DFT results

We ran HISS on interstitial O in amorphous In-Ga-Zn-O with an In:Ga:Zn atomic ratio of 2:1:3 (at a site where it rests at charge 0 as a peroxide ion, with O bonded to Zn at 2.01 Å, Zn at 2.01 Å, Zn at 2.05 Å, and O bonded to Zn at 1.92 Å, In at 2.20 Å, Fermi level at the conduction band minimum, against ½O2) (remark: a learned potential made the glass; not checked against measurements, and a related check on crystals missed; one site in one model) and found that its formation energy at charge 0 is 0.62 eV and its formation energy at charge -2 is -1.83 eV.

We ran HSE06 on N on O's site in amorphous In-Ga oxide (In:Ga = 1:2) (at an O site originally bonded to Ga at 1.79 Å, Ga at 1.83 Å, Fermi level at the conduction band minimum, against ½N2 and ½O2) (remark: a learned potential made the glass; not checked against measurements, and a related check on crystals missed; one site in one model) and found that its formation energy at charge +1 is 5.40 eV and its formation energy at charge -1 is 3.60 eV.

When carbon adatom on oxygen-precovered molybdenum (110) (10.7 × 10¹⁴ O atoms/cm²) (slab area 1.12 × 10⁻¹⁴ cm² per cell) is calculated with optB88-vdW//rev-vdW-DF2 (remark: the same calculation in rev-vdW-DF2 missed its lab check on clean surfaces; the layer has a lower arrangement that the search missed), the formation energy ΔE_f with respect to gaseous CH4 and H2 is 1.13 eV and the shift in adsorption energy vs. the clean surface (positive if weaker) is 0.20 eV.

When SiH3 on a NiSi(010) surface terminated by both Ni and Si atoms (indexed with b < a < c) is calculated with r²SCAN+rVV10//rev-vdW-DF2 (remark: the same calculation in rev-vdW-DF2 missed its lab check; a pose with a barely broken bond is lower; some starts fell apart, so it may be short-lived), the formation energy ΔE_f with respect to gaseous SiH4 and H2 is -1.03 eV.